With r2SCAN, we obtain for Nb6 Sn6 Zr1 (P6/mmm, hexagonal) a zirconium electric field gradient (Vzz) of -4.34 ×10²¹ V/m², an asymmetry parameter η of the Zr EFG tensor of 0.00, an abs(CQ) for Zr of 18.5 MHz, a highest zero-field quadrupole resonance frequency of the Zr nuclei of 5.54 MHz, a niobium electric field gradient (Vzz) of -12.3 ×10²¹ V/m² and an asymmetry parameter η of the Nb EFG tensor of 0.81.

With r2SCAN, we obtain for Ag2S (Cmcm) a sulfur electric field gradient (Vzz) of -1.46 ×10²¹ V/m², an asymmetry parameter η of the S EFG tensor of 0.21, an abs(CQ) for S of 2.45 MHz and a highest zero-field quadrupole resonance frequency of the S nuclei of 1.23 MHz.

Calculations on Ra2EuB6O12 (R-3) with r2SCAN yield a radium electric field gradient (Vzz) of 25.9 ×10²¹ V/m², an asymmetry parameter η of the Ra EFG tensor of 0.00, a europium electric field gradient (Vzz) of -16.0 ×10²¹ V/m², an asymmetry parameter η of the Eu EFG tensor of 0.00, an abs(CQ) for Eu of 350 MHz and a highest zero-field quadrupole resonance frequency of the Eu nuclei of 105 MHz.

With r2SCAN, we obtain for Al3 Hf5 N1 (P63/mcm, hexagonal) an aluminum electric field gradient (Vzz) of 1.72 ×10²¹ V/m², an asymmetry parameter η of the Al EFG tensor of 0.02, an abs(CQ) for Al of 6.09 MHz, a highest zero-field quadrupole resonance frequency of the Al nuclei of 1.83 MHz, a nitrogen electric field gradient (Vzz) of -1.42 ×10²¹ V/m² and an asymmetry parameter η of the N EFG tensor of 0.00.